Relaxed structures from a DFT study of Ru on W's site beside an adatom of H in free-standing monolayer 2H-WSe2

They can include metastable forms and reference structures, such as a clean host or a free molecule. Learned potentials proposed many of the starting structures, and made any amorphous part.

A slab (HRuSe72W35, charge +2, net moment 1 μB), relaxed in r2SCAN+rVV10:
109
Lattice="19.7951 0 0 -9.8975 17.143 0 0 0 19" pbc="T T F"
Se 3.305 1.908 7.204
Se 6.609 1.908 7.224
Se 9.909 1.905 7.245
Se -0.011 1.95 7.192
Se -1.662 4.764 7.246
Se 1.65 4.788 7.217
Se 4.958 4.769 7.223
Se 8.254 4.765 7.24
Se 0 7.626 7.236
Se 3.302 7.627 7.236
Se 6.606 7.628 7.245
Se -1.651 10.475 7.245
Se 1.656 10.485 7.247
Se -6.602 13.321 7.245
Se -3.292 13.329 7.236
Se 0.011 13.333 7.247
Se -8.213 16.157 7.193
Se -4.926 16.177 7.217
Se -1.641 16.188 7.236
Se 13.206 1.904 7.269
Se 16.494 1.867 7.303
Se 14.85 4.749 7.262
Se 11.553 4.764 7.255
Se -3.304 7.619 7.253
Se 9.903 7.622 7.255
Se 13.192 7.616 7.258
Se -4.951 10.471 7.253
Se 4.958 10.483 7.255
Se 8.252 10.484 7.269
Se 11.538 10.485 7.262
Se 3.312 13.34 7.269
Se 6.611 13.354 7.3
Se 9.864 13.35 7.303
Se 1.661 16.195 7.255
Se 4.974 16.19 7.301
Se 8.271 16.203 7.388
Ru 0.13 0.075 8.75
W 6.601 0.005 8.893
W 9.894 0 8.912
W 13.194 0.001 8.937
W -1.638 2.863 8.922
W 1.641 2.867 8.862
W 4.948 2.856 8.881
W 8.251 2.856 8.903
W 11.546 2.861 8.924
W 14.847 2.856 8.946
W -3.301 5.715 8.922
W -0.002 5.719 8.899
W 3.306 5.714 8.893
W 6.599 5.716 8.903
W 9.895 5.712 8.917
W 13.203 5.71 8.927
W -1.644 8.57 8.912
W 1.65 8.574 8.907
W 4.948 8.567 8.912
W 8.252 8.568 8.924
W 11.547 8.578 8.927
W 14.843 8.569 8.922
W -6.598 11.427 8.922
W -3.297 11.433 8.912
W -0.002 11.427 8.913
W 3.304 11.425 8.924
W 6.598 11.425 8.937
W 9.898 11.429 8.946
W -8.237 14.292 8.922
W -4.945 14.281 8.899
W -1.646 14.285 8.906
W 1.649 14.291 8.924
W -6.593 17.13 8.862
W 4.945 14.282 8.961
W 8.23 14.288 9.017
W 6.592 17.126 9.017
Se 0.008 1.848 10.497
Se 3.288 1.898 10.529
Se -8.292 16.225 10.497
Se 6.589 1.908 10.56
Se 9.889 1.904 10.581
Se 13.185 1.91 10.604
Se 16.51 1.931 10.623
Se -1.637 4.773 10.582
Se 1.652 4.753 10.553
Se 4.947 4.751 10.56
Se 8.24 4.757 10.576
Se 11.543 4.765 10.59
Se 14.851 4.77 10.601
Se -3.294 7.624 10.586
Se 0.007 7.617 10.575
Se 3.295 7.608 10.571
Se 6.595 7.611 10.581
Se 9.899 7.613 10.59
Se 13.196 7.618 10.592
Se -4.941 10.477 10.586
Se -1.651 10.475 10.58
Se 1.646 10.471 10.581
Se 4.943 10.458 10.592
Se 8.247 10.463 10.604
Se 11.557 10.475 10.601
Se -6.582 13.338 10.582
Se -3.297 13.34 10.575
Se -0.006 13.331 10.581
Se 3.279 13.321 10.603
Se 6.57 13.291 10.631
Se 9.927 13.332 10.622
Se -4.955 16.196 10.553
Se -1.66 16.192 10.571
Se 1.631 16.194 10.592
Se 4.898 16.186 10.631
Se 8.142 16.129 10.871
H 7.119 15.538 11.808

A slab (HRuSe72W35, charge +2, net moment 1 μB), relaxed in r2SCAN+rVV10:
109
Lattice="19.7951 0 0 -9.8975 17.143 0 0 0 19" pbc="T T F"
Se 0.01 1.924 7.705
Se 3.311 1.912 7.673
Se 6.611 1.911 7.668
Se 9.907 1.91 7.678
Se 13.207 1.905 7.705
Se 16.502 1.863 7.741
Se 14.847 4.748 7.699
Se -1.654 4.756 7.697
Se 1.654 4.784 7.667
Se 4.96 4.77 7.668
Se 8.258 4.768 7.676
Se 11.553 4.762 7.687
Se -3.306 7.612 7.688
Se -0.005 7.62 7.678
Se 3.303 7.624 7.675
Se 6.607 7.625 7.678
Se 9.901 7.624 7.687
Se 13.193 7.617 7.69
Se -4.958 10.474 7.688
Se -1.655 10.473 7.68
Se 1.648 10.476 7.68
Se 4.951 10.477 7.69
Se 8.253 10.485 7.705
Se 11.536 10.484 7.699
Se -6.606 13.332 7.697
Se -3.3 13.328 7.678
Se -0.001 13.332 7.679
Se 3.299 13.333 7.704
Se 6.587 13.335 7.729
Se 9.864 13.359 7.741
Se -8.226 16.19 7.705
Se -4.927 16.183 7.667
Se -1.643 16.191 7.674
Se 1.652 16.192 7.689
Se 4.945 16.18 7.729
Se 8.269 16.203 7.9
W 6.605 0.007 9.338
W 9.894 0.007 9.346
Ru 0.127 0.072 9.342
W 1.667 2.891 9.341
W 4.962 2.865 9.335
W 8.254 2.861 9.341
W 0.006 5.719 9.349
W 3.309 5.716 9.338
W 6.605 5.717 9.341
W -1.653 8.569 9.348
W 1.648 8.569 9.343
W 4.953 8.565 9.347
W -3.303 11.427 9.348
W -0.005 11.426 9.346
W -4.942 14.288 9.349
W -1.652 14.286 9.343
W -6.56 17.141 9.341
W 13.182 0 9.373
W -1.639 2.862 9.382
W 11.546 2.859 9.357
W 14.852 2.855 9.383
W 9.901 5.716 9.35
W 13.198 5.713 9.359
W 16.49 5.709 9.361
W 8.249 8.569 9.357
W 11.546 8.573 9.359
W 14.841 8.569 9.355
W 3.292 11.419 9.356
W 6.591 11.416 9.373
W 9.898 11.435 9.383
W 13.19 11.426 9.361
W -8.238 14.293 9.382
W 1.637 14.285 9.356
W 4.932 14.276 9.396
W 8.203 14.231 9.452
W 6.528 17.131 9.451
Se 0.032 1.943 11.004
Se 3.32 1.917 11.002
Se 6.606 1.911 11.006
Se 9.891 1.908 11.017
Se 13.182 1.912 11.037
Se -1.641 4.783 11.03
Se 1.664 4.785 11.017
Se 4.958 4.765 11.006
Se 8.249 4.763 11.011
Se 11.543 4.765 11.023
Se 14.842 4.77 11.036
Se -3.3 7.622 11.021
Se 0.001 7.624 11.014
Se 3.3 7.616 11.009
Se 6.598 7.612 11.017
Se 9.898 7.614 11.023
Se 13.196 7.618 11.025
Se -4.947 10.474 11.021
Se -1.653 10.474 11.014
Se 1.638 10.467 11.016
Se 4.933 10.452 11.026
Se 8.247 10.46 11.037
Se 11.552 10.469 11.036
Se -6.576 13.33 11.029
Se -3.295 13.332 11.014
Se -0.014 13.328 11.016
Se 3.263 13.312 11.035
Se -8.198 16.199 11.004
Se -4.921 16.191 11.017
Se -1.652 16.193 11.009
Se 1.62 16.189 11.025
Se 16.497 1.917 11.07
Se 6.532 13.264 11.085
Se 9.909 13.328 11.07
Se 4.855 16.168 11.085
H 9.227 16.759 11.076
Se 7.924 16.003 11.333

A slab (HRuSe72W35, charge +2, net moment 1 μB), relaxed in r2SCAN+rVV10:
109
Lattice="19.7951 0 0 -9.8975 17.143 0 0 0 19" pbc="T T F"
Se 6.597 1.905 7.745
Se 9.902 1.903 7.744
Se -1.649 4.79 7.743
Se 1.655 4.794 7.739
Se 4.953 4.761 7.742
Se 8.251 4.756 7.747
Se 11.55 4.755 7.748
Se 14.849 4.757 7.746
Se -3.302 7.627 7.744
Se 0.002 7.638 7.741
Se 3.305 7.627 7.747
Se 13.196 7.611 7.748
Se -1.651 10.485 7.743
Se -6.598 13.33 7.75
Se -3.302 13.337 7.748
Se 0.002 13.341 7.746
Se -4.958 16.188 7.743
Se -1.651 16.196 7.746
Se 3.291 1.903 7.753
Se 13.207 1.898 7.756
Se 16.514 1.894 7.766
Se 0.006 1.96 7.755
Se 6.604 7.612 7.756
Se 9.896 7.61 7.758
Se -4.956 10.477 7.751
Se 1.655 10.486 7.752
Se 4.957 10.473 7.771
Se 8.245 10.463 7.785
Se 11.544 10.461 7.769
Se 3.308 13.338 7.773
Se 6.59 13.318 7.802
Se 9.886 13.301 7.81
Se -8.3 16.193 7.826
Se 1.66 16.195 7.756
Se 4.968 16.179 7.773
Se 8.314 16.168 7.876
W 6.59 0.002 9.412
W 9.899 0.005 9.414
W 13.209 -0.001 9.431
W 16.493 -0.001 9.447
Ru 0.023 0.162 9.439
W -1.63 2.895 9.421
W 1.645 2.9 9.415
W 4.946 2.86 9.412
W 8.25 2.852 9.412
W 11.55 2.852 9.415
W 14.857 2.859 9.42
W -3.303 5.722 9.412
W 0.004 5.738 9.41
W 3.308 5.721 9.411
W 6.6 5.704 9.416
W 9.9 5.703 9.418
W 13.201 5.706 9.415
W -1.65 8.58 9.41
W 1.651 8.578 9.413
W 4.952 8.558 9.424
W 8.248 8.552 9.436
W 11.551 8.551 9.425
W 14.844 8.57 9.414
W -6.597 11.427 9.428
W -3.302 11.431 9.412
W -0.002 11.436 9.414
W 3.299 11.424 9.431
W 11.56 14.228 9.448
W -4.953 14.29 9.418
W -1.65 14.291 9.411
W 1.642 14.292 9.423
W -6.59 17.14 9.423
W 6.594 11.404 9.462
W 9.902 11.39 9.459
W 8.231 14.197 9.513
W 4.943 14.29 9.459
Se -8.277 16.207 11.05
Se 3.297 1.913 11.079
Se 6.597 1.905 11.078
Se 9.898 1.904 11.083
Se 13.2 1.911 11.087
Se 16.51 1.924 11.092
Se 0.017 1.985 11.094
Se -1.647 4.8 11.085
Se 1.655 4.799 11.084
Se 4.95 4.759 11.082
Se 8.25 4.75 11.083
Se 11.552 4.753 11.083
Se 14.851 4.764 11.084
Se -3.298 7.627 11.079
Se -0.002 7.637 11.08
Se 3.294 7.617 11.084
Se 6.595 7.595 11.094
Se 9.904 7.594 11.094
Se 13.206 7.604 11.086
Se 4.924 10.438 11.108
Se 8.248 10.433 11.124
Se 11.573 10.437 11.105
Se -4.941 10.471 11.084
Se -1.652 10.482 11.079
Se 1.639 10.476 11.086
Se -6.562 13.324 11.111
Se -3.295 13.336 11.078
Se -0.011 13.337 11.084
Se 3.262 13.33 11.102
Se 9.998 13.254 11.149
Se -4.947 16.19 11.09
Se -1.653 16.195 11.078
Se 1.644 16.197 11.088
Se 4.947 16.202 11.121
Se 8.322 16.267 11.053
Se 6.437 13.234 11.194
H 8.046 13.969 11.261

A slab (HRuSe72W35, charge +2, net moment 3 μB), relaxed in r2SCAN+rVV10:
109
Lattice="19.7951 0 0 -9.8975 17.143 0 0 0 19" pbc="T T F"
Se 3.312 1.899 7.709
Se 6.61 1.907 7.697
Se 9.903 1.912 7.713
Se 13.192 1.903 7.739
Se -1.657 4.755 7.72
Se 1.645 4.758 7.705
Se 4.955 4.769 7.706
Se 8.255 4.77 7.71
Se 11.544 4.767 7.723
Se 14.838 4.757 7.74
Se -3.308 7.606 7.726
Se -0.001 7.609 7.72
Se 3.304 7.616 7.711
Se 6.603 7.63 7.716
Se 9.898 7.635 7.722
Se 13.191 7.623 7.725
Se -4.948 10.471 7.719
Se -1.645 10.461 7.714
Se 1.651 10.469 7.717
Se 4.955 10.485 7.726
Se 8.254 10.498 7.745
Se 11.534 10.492 7.731
Se -6.589 13.321 7.736
Se -3.286 13.315 7.705
Se 0.008 13.325 7.713
Se 3.307 13.331 7.743
Se -8.146 16.153 7.667
Se -4.893 16.175 7.692
Se -1.629 16.181 7.703
Se 1.648 16.187 7.724
Se -0.018 1.896 7.767
Se 16.471 1.88 7.781
Se 6.594 13.355 7.772
Se 9.867 13.381 7.773
Se 4.935 16.186 7.754
Se 8.297 16.263 7.99
Ru 0.322 0.009 9.361
W 6.628 0.001 9.367
W 9.892 0.005 9.38
W 1.661 2.869 9.378
W 4.965 2.858 9.367
W 8.245 2.86 9.374
W 11.541 2.861 9.393
W 14.822 2.863 9.422
W 18.091 2.891 9.419
W -3.296 5.705 9.4
W 0 5.701 9.388
W 3.296 5.706 9.375
W 6.605 5.718 9.376
W 9.894 5.727 9.385
W 13.185 5.721 9.396
W -1.654 8.561 9.385
W 1.656 8.561 9.381
W 4.949 8.572 9.384
W 8.246 8.576 9.394
W 11.546 8.582 9.395
W 14.842 8.574 9.391
W -3.29 11.419 9.382
W -0.001 11.422 9.382
W 3.293 11.414 9.394
W 6.591 11.427 9.413
W 13.199 11.413 9.394
W 9.904 11.455 9.416
W -8.22 14.32 9.407
W -4.915 14.284 9.377
W -1.645 14.275 9.376
W 1.642 14.279 9.393
W 4.929 14.293 9.436
W -6.541 17.103 9.366
W 3.273 17.138 9.412
W 16.359 0.01 9.505
W 8.211 14.256 9.483
Se 0.001 1.914 11.028
Se 3.323 1.897 11.026
Se 6.604 1.905 11.04
Se 9.884 1.91 11.05
Se 4.954 4.76 11.038
Se 8.247 4.763 11.046
Se 0.004 7.613 11.047
Se 3.301 7.606 11.047
Se -6.563 13.325 11.049
Se -3.284 13.322 11.049
Se -4.892 16.185 11.046
Se -1.642 16.183 11.043
H 9.217 16.854 10.988
Se 13.163 1.91 11.079
Se 16.461 1.942 11.116
Se -1.642 4.781 11.084
Se 1.656 4.756 11.054
Se 11.532 4.77 11.059
Se 14.831 4.781 11.072
Se -3.303 7.618 11.058
Se 6.595 7.615 11.052
Se 9.896 7.625 11.059
Se 13.193 7.626 11.062
Se -4.938 10.474 11.059
Se -1.645 10.465 11.051
Se 1.64 10.46 11.053
Se 4.936 10.459 11.066
Se 8.252 10.473 11.071
Se 11.551 10.48 11.071
Se -0.008 13.323 11.052
Se 3.267 13.309 11.072
Se 6.544 13.287 11.119
Se 9.917 13.355 11.098
Se -8.128 16.178 11.078
Se 1.611 16.184 11.062
Se 4.827 16.168 11.146
Se 7.937 16.064 11.333

A slab (HRuSe72W35, net moment 1 μB), relaxed in r2SCAN+rVV10:
109
Lattice="19.7951 0 0 -9.8975 17.143 0 0 0 19" pbc="T T F"
Se -0.001 2.051 7.172
Se 1.662 4.828 7.244
Se 3.297 1.907 7.256
Se 6.605 1.9 7.273
Se 9.911 1.899 7.293
Se 13.219 1.895 7.316
Se 16.513 1.854 7.34
Se 14.855 4.745 7.306
Se -1.66 4.79 7.287
Se 4.957 4.769 7.266
Se 8.258 4.756 7.287
Se 11.558 4.751 7.301
Se -3.304 7.627 7.295
Se -0.003 7.649 7.276
Se 3.306 7.643 7.277
Se 6.605 7.618 7.29
Se 9.903 7.61 7.301
Se 13.2 7.609 7.304
Se -4.955 10.473 7.301
Se -1.653 10.487 7.292
Se 1.653 10.492 7.292
Se 4.953 10.482 7.301
Se 8.247 10.465 7.317
Se 11.541 10.465 7.315
Se -6.605 13.318 7.293
Se -3.302 13.332 7.292
Se 0.005 13.339 7.295
Se 3.315 13.341 7.32
Se 6.608 13.333 7.341
Se 9.863 13.31 7.347
Se -8.248 16.149 7.272
Se -4.946 16.18 7.269
Se -1.645 16.189 7.288
Se 1.665 16.189 7.305
Se 4.987 16.182 7.349
Se 8.349 16.196 7.515
Ru 0.192 0.27 8.788
W 6.589 -0.002 8.942
W 8.249 2.849 8.948
W -1.614 2.877 8.944
W 1.632 2.922 8.892
W 4.947 2.86 8.923
W 0.013 5.744 8.934
W 3.309 5.731 8.931
W 6.599 5.707 8.945
W 1.65 8.582 8.947
W -6.611 17.122 8.916
W 11.554 2.849 8.968
W 14.867 2.851 8.984
W -3.301 5.725 8.962
W 9.903 5.703 8.961
W 13.206 5.703 8.969
W -4.947 8.57 8.967
W -1.65 8.582 8.955
W 4.951 8.568 8.954
W 8.249 8.554 8.969
W 11.551 8.555 8.972
W -6.598 11.425 8.972
W -3.303 11.43 8.96
W -0.001 11.435 8.958
W 3.3 11.426 8.97
W 6.591 11.408 8.985
W 9.894 11.401 8.995
W 11.537 14.221 8.977
W -4.955 14.288 8.952
W -1.651 14.287 8.955
W 1.648 14.285 8.971
W 4.954 14.274 9.009
W 0.001 17.141 8.959
W 3.303 17.137 8.983
W 8.229 14.199 9.072
W 6.604 17.115 9.054
Se -8.325 16.2 10.539
Se 0.032 1.931 10.564
Se 3.275 1.91 10.56
Se 6.583 1.905 10.602
Se 9.892 1.901 10.623
Se 13.202 1.905 10.642
Se 16.538 1.921 10.65
Se -1.629 4.785 10.606
Se 1.66 4.787 10.594
Se 4.943 4.753 10.599
Se 8.243 4.75 10.615
Se 11.55 4.753 10.63
Se 14.859 4.763 10.638
Se -3.292 7.627 10.629
Se 0.005 7.631 10.614
Se 3.298 7.619 10.611
Se 6.592 7.599 10.621
Se 9.899 7.6 10.632
Se 13.204 7.607 10.634
Se -4.945 10.475 10.632
Se -1.651 10.482 10.623
Se 1.643 10.475 10.625
Se 4.935 10.451 10.636
Se 11.56 10.451 10.644
Se -6.583 13.332 10.639
Se -3.304 13.34 10.619
Se -0.01 13.335 10.628
Se 3.281 13.321 10.647
Se -4.975 16.201 10.605
Se -1.663 16.194 10.615
Se 1.636 16.189 10.636
Se 8.24 10.44 10.65
Se 6.556 13.261 10.694
Se 9.925 13.281 10.685
Se 4.914 16.183 10.673
Se 8.192 16.109 10.867
H 7.184 15.538 11.828

A slab (HRuSe72W35, charge +1), relaxed in r2SCAN+rVV10:
109
Lattice="19.7951 0 0 -9.8975 17.143 0 0 0 19" pbc="T T F"
Se 3.304 1.907 7.209
Se 6.608 1.905 7.227
Se 9.907 1.906 7.249
Se -0.016 1.952 7.201
Se 1.649 4.787 7.217
Se 4.955 4.769 7.227
Se 8.255 4.765 7.244
Se -0.003 7.627 7.242
Se 3.303 7.627 7.24
Se 6.605 7.625 7.249
Se -1.649 10.475 7.249
Se -6.599 13.319 7.25
Se -3.293 13.325 7.242
Se -8.214 16.152 7.202
Se -4.926 16.176 7.217
Se -1.64 16.189 7.24
Se 13.206 1.905 7.271
Se 16.492 1.866 7.305
Se -1.661 4.767 7.25
Se 11.551 4.761 7.259
Se 14.845 4.75 7.269
Se -3.305 7.617 7.256
Se 9.899 7.622 7.259
Se 13.193 7.616 7.262
Se -4.953 10.471 7.256
Se 1.655 10.482 7.251
Se 4.955 10.484 7.26
Se 8.253 10.483 7.272
Se 11.537 10.48 7.27
Se 0.008 13.334 7.25
Se 3.312 13.34 7.27
Se 9.863 13.348 7.305
Se 6.611 13.35 7.308
Se 1.66 16.191 7.26
Se 4.971 16.192 7.307
Se 8.273 16.205 7.388
Ru 0.127 0.074 8.754
W 6.597 0.001 8.895
W 9.896 0.002 8.914
W 13.188 0.006 8.94
W -1.648 2.867 8.925
W 1.64 2.871 8.865
W 4.949 2.857 8.883
W 8.247 2.857 8.905
W 11.546 2.857 8.927
W 14.847 2.854 8.949
W 0.003 5.718 8.902
W 3.301 5.712 8.895
W 6.598 5.713 8.905
W 9.897 5.713 8.92
W 13.196 5.713 8.93
W 16.494 5.715 8.926
W -1.65 8.571 8.915
W 1.65 8.571 8.909
W 4.95 8.568 8.914
W 8.249 8.57 8.927
W 11.546 8.571 8.93
W 14.844 8.57 8.925
W -6.598 11.425 8.926
W -3.299 11.427 8.915
W 0 11.428 8.915
W 3.3 11.428 8.927
W 6.599 11.417 8.94
W 9.896 11.43 8.949
W -8.238 14.281 8.925
W -4.943 14.286 8.902
W -1.649 14.286 8.909
W 1.65 14.285 8.926
W -6.589 17.127 8.865
W 4.942 14.281 8.963
W 8.231 14.293 9.019
W 6.596 17.124 9.019
Se 0.003 1.851 10.496
Se 3.288 1.897 10.529
Se -8.292 16.219 10.494
Se 6.588 1.905 10.561
Se 9.886 1.905 10.582
Se 13.185 1.911 10.607
Se 16.507 1.928 10.625
Se -1.637 4.776 10.583
Se 1.651 4.751 10.558
Se 4.945 4.752 10.561
Se 8.241 4.757 10.576
Se 11.541 4.762 10.591
Se 14.847 4.771 10.601
Se -3.295 7.622 10.589
Se 0.004 7.617 10.575
Se 3.297 7.608 10.571
Se 6.594 7.608 10.581
Se 9.896 7.613 10.592
Se 13.197 7.618 10.594
Se -4.943 10.477 10.589
Se -1.649 10.476 10.581
Se 1.645 10.469 10.582
Se 4.939 10.458 10.593
Se 8.248 10.462 10.607
Se 11.556 10.471 10.601
Se -6.578 13.336 10.583
Se -3.298 13.337 10.575
Se -0.008 13.332 10.582
Se 3.279 13.321 10.606
Se 6.569 13.288 10.628
Se 9.925 13.331 10.625
Se -4.956 16.196 10.558
Se -1.66 16.193 10.571
Se 1.63 16.19 10.592
Se 4.895 16.187 10.628
Se 8.144 16.13 10.871
H 7.116 15.534 11.799

A slab (HRuSe72W35, charge +1), relaxed in HSE06:
109
Lattice="19.7233 0 0 -9.8616 17.0809 0 0 0 19" pbc="T T F"
Se -0.017 1.942 7.206
Se 3.292 1.9 7.212
Se 6.584 1.899 7.231
Se 8.225 4.749 7.247
Se 1.643 4.77 7.22
Se 4.937 4.752 7.23
Se -0.003 7.601 7.244
Se 3.292 7.6 7.243
Se -3.28 13.278 7.245
Se -8.188 16.095 7.206
Se -4.908 16.118 7.22
Se -1.633 16.131 7.243
Se 9.871 1.9 7.251
Se 13.159 1.899 7.274
Se 16.432 1.86 7.307
Se 11.51 4.745 7.262
Se 14.793 4.735 7.272
Se -1.655 4.751 7.253
Se -3.292 7.591 7.259
Se 6.582 7.598 7.251
Se 9.864 7.595 7.261
Se 13.147 7.59 7.265
Se -4.934 10.434 7.259
Se -1.643 10.439 7.252
Se 1.65 10.445 7.253
Se 4.938 10.447 7.262
Se 8.224 10.447 7.274
Se 11.497 10.443 7.272
Se -6.575 13.272 7.254
Se 0.009 13.287 7.253
Se 3.301 13.293 7.272
Se 6.59 13.305 7.31
Se 9.828 13.3 7.307
Se 1.655 16.134 7.262
Se 4.956 16.135 7.31
Se 8.247 16.148 7.386
Ru 0.124 0.072 8.751
W 6.574 0.002 8.895
W 9.861 0.002 8.913
W 13.143 0.006 8.938
W 4.931 2.847 8.883
W 8.218 2.847 8.904
W 11.506 2.848 8.925
W 14.795 2.845 8.948
W -1.641 2.855 8.924
W 1.633 2.86 8.864
W -3.288 5.695 8.925
W 0.004 5.699 8.901
W 3.289 5.692 8.895
W 6.574 5.693 8.904
W 9.862 5.694 8.919
W 13.149 5.693 8.928
W -4.931 8.54 8.924
W -1.643 8.541 8.914
W 1.645 8.541 8.908
W 4.933 8.538 8.913
W 8.219 8.54 8.925
W 11.505 8.541 8.928
W -6.573 11.385 8.925
W -3.286 11.387 8.914
W 0.002 11.388 8.914
W 3.288 11.388 8.925
W 6.577 11.378 8.938
W 9.862 11.39 8.948
W -8.209 14.232 8.925
W -4.924 14.234 8.902
W -1.642 14.235 8.908
W 1.645 14.234 8.924
W -6.568 17.064 8.864
W 4.925 14.231 8.96
W 8.205 14.245 9.016
W 6.577 17.064 9.016
Se 0.004 1.838 10.487
Se 3.276 1.891 10.525
Se -8.267 16.165 10.487
Se 6.564 1.899 10.556
Se 9.851 1.899 10.577
Se 13.138 1.905 10.602
Se 16.448 1.924 10.62
Se 1.645 4.735 10.553
Se 4.927 4.735 10.556
Se 8.212 4.741 10.571
Se 11.5 4.746 10.587
Se -1.63 4.76 10.579
Se 14.794 4.755 10.596
Se -3.282 7.596 10.584
Se 0.005 7.591 10.571
Se 3.286 7.581 10.567
Se 6.57 7.581 10.577
Se 9.86 7.586 10.587
Se 13.15 7.592 10.589
Se -4.924 10.44 10.584
Se -1.642 10.439 10.577
Se 1.64 10.432 10.577
Se 4.922 10.422 10.587
Se 8.219 10.425 10.602
Se 11.515 10.434 10.596
Se 6.547 13.242 10.622
Se -6.554 13.289 10.579
Se -3.285 13.289 10.571
Se -0.007 13.285 10.577
Se 3.268 13.274 10.601
Se 9.891 13.282 10.621
Se -4.938 16.138 10.554
Se -1.653 16.135 10.567
Se 1.626 16.132 10.587
Se 4.88 16.129 10.621
Se 8.107 16.068 10.87
H 7.082 15.475 11.794

A slab (HRuSe72W35, net moment 1 μB), relaxed in HSE06:
109
Lattice="19.7233 0 0 -9.8616 17.0809 0 0 0 19" pbc="T T F"
Se -0.003 2.047 7.176
Se 1.655 4.815 7.244
Se 16.451 1.849 7.341
Se 3.284 1.901 7.256
Se 6.58 1.893 7.274
Se 9.875 1.893 7.294
Se 13.171 1.889 7.318
Se 8.228 4.74 7.288
Se 11.516 4.734 7.303
Se 14.8 4.729 7.308
Se -1.655 4.776 7.289
Se 4.939 4.753 7.266
Se -3.293 7.601 7.297
Se -0.004 7.623 7.277
Se 3.294 7.617 7.278
Se 6.581 7.591 7.291
Se 9.867 7.583 7.303
Se 13.152 7.581 7.306
Se -4.937 10.436 7.302
Se 4.936 10.445 7.302
Se 8.217 10.427 7.319
Se 11.5 10.426 7.317
Se -1.647 10.451 7.294
Se 1.648 10.457 7.293
Se -6.584 13.27 7.295
Se -3.291 13.284 7.293
Se 0.006 13.293 7.297
Se 3.305 13.295 7.321
Se 6.587 13.286 7.344
Se 9.827 13.258 7.348
Se -8.226 16.092 7.277
Se -4.93 16.121 7.27
Se -1.64 16.131 7.289
Se 1.66 16.131 7.307
Se 4.973 16.126 7.352
Se 8.321 16.136 7.512
Ru 0.183 0.271 8.781
W 6.564 -0.001 8.939
W 8.219 2.84 8.945
W -1.613 2.869 8.943
W 1.627 2.915 8.888
W 4.928 2.851 8.92
W 0.011 5.726 8.931
W 3.296 5.712 8.928
W 6.575 5.687 8.942
W 1.644 8.554 8.945
W -4.938 14.237 8.949
W -6.589 17.061 8.913
W 9.863 -0.001 8.957
W 11.512 2.839 8.966
W 14.813 2.842 8.983
W -3.29 5.706 8.961
W 9.867 5.683 8.959
W 13.158 5.683 8.967
W -4.93 8.54 8.965
W 4.933 8.539 8.952
W 8.219 8.522 8.967
W 11.509 8.524 8.97
W -1.644 8.552 8.953
W -6.573 11.382 8.97
W -3.291 11.39 8.958
W -0.001 11.395 8.956
W 3.288 11.386 8.967
W 6.567 11.367 8.983
W 9.858 11.357 8.994
W -1.646 14.236 8.953
W 1.643 14.235 8.969
W 4.938 14.224 9.007
W 11.49 14.171 8.973
W 3.293 17.076 8.982
W 8.203 14.148 9.071
W 6.586 17.058 9.051
Se 0.034 1.924 10.55
Se -8.304 16.147 10.527
Se 3.261 1.904 10.553
Se 6.557 1.898 10.595
Se 9.855 1.895 10.617
Se 13.154 1.9 10.637
Se 16.478 1.919 10.646
Se 4.924 4.736 10.592
Se 8.212 4.733 10.609
Se 11.507 4.736 10.625
Se 14.805 4.747 10.633
Se -1.623 4.771 10.601
Se 1.653 4.772 10.588
Se -3.28 7.601 10.624
Se 0.005 7.605 10.608
Se 3.286 7.592 10.604
Se 6.568 7.571 10.616
Se 9.863 7.572 10.627
Se 13.157 7.58 10.629
Se -4.926 10.438 10.627
Se -1.645 10.446 10.617
Se 1.638 10.438 10.619
Se 4.917 10.414 10.631
Se 8.21 10.401 10.645
Se 11.519 10.412 10.639
Se -6.561 13.284 10.632
Se -3.293 13.293 10.613
Se -0.009 13.288 10.622
Se 3.27 13.274 10.642
Se -4.96 16.144 10.598
Se -1.658 16.136 10.609
Se 1.631 16.132 10.63
Se 6.534 13.214 10.688
Se 9.892 13.23 10.68
Se 4.9 16.127 10.667
Se 8.158 16.046 10.861
H 7.154 15.483 11.824
